The reaction (O)2HfCl2* + H2O → (O)2HfCl(OH)* + HCl (co-reactant's ligand exchange; following O-H* + HfCl4 → O-HfCl3* + HCl and then O-H* + O-HfCl3* → (O)2HfCl2* + HCl; the grafted Hf is bonded to two O and one OH of the surface) on amorphous SiO2 with 4.1 OH groups per square nanometer (periodic surface cell, 1.45 nm²) was studied in HSE06-D3(BJ)//r²SCAN+rVV10 (remark: not checked against measurements; one patch of a glass that a learned potential made), where its binding energy before reaction (negative if bound) equals -1.08 eV, its E(separated products) − E(separated reactants) equals 0.39 eV, its energy of the separated products relative to the separated reactants, at the best site found equals 0.32 eV, its energy of reaction from isolated reactants to adsorbed products, before any product desorbs equals -0.12 eV and its ΔE_des of the gaseous product equals 0.51 eV.